Q: What does GGA-PBEsol give for MgNbCo2 [Fm-3m]?
A: The bulk modulus B is 172 GPa.

Q: What does PET-OMAD-S (machine-learned potential) give for Na2LaSbTe4 [P2/m]?
A: The bulk modulus B is 31 GPa.

Q: What does GGA-PBEsol give for Fe6In2SnPb3 [Imm2] (remark: not the ground state)?
A: The bulk modulus B is 95 GPa.

Task: estimate the MACE-MPA-0 (machine-learned potential) result for Cu2ZnBr4 [I-42m].
Answer: bulk modulus B 19 GPa

Task: estimate the GGA-PBEsol result for SrAuP [Pmmm].
Answer: bulk modulus B 72 GPa

Task: estimate the GGA-PBEsol result for Hf5Zn3 [P4/mmm].
Answer: bulk modulus B 121 GPa

Q: What does MACE-MPA-0 (machine-learned potential) give for CsRbAg6Te2S2 [Cm]?
A: The bulk modulus B is 12 GPa.

Q: What does MACE-MPA-0 (machine-learned potential) give for Y8C2BiSb3 [Amm2]?
A: The bulk modulus B is 65 GPa.

Q: What does GGA-PBEsol give for MoNi3 [P63/mmc]?
A: The bulk modulus B is 255 GPa.

Task: estimate the PET-OMat-S (machine-learned potential) result for HfNi2Cu [I4/mmm].
Answer: bulk modulus B 164 GPa

Q: What does MACE-MPA-0 (machine-learned potential) give for RuIrCo2Zn12 [Fmm2]?
A: The bulk modulus B is 115 GPa.

Task: estimate the MACE-MPA-0 (machine-learned potential) result for Cu4GaFe3S8 [C2] (remark: not the ground state).
Answer: bulk modulus B 56 GPa